Computed values

Within rev-vdW-DF2, W substituting for Mo in an isolated 2H-MoS$_2$ monolayer biaxially stretched by 2% is found to have an equilibrium charge state at midgap of 0.00 e.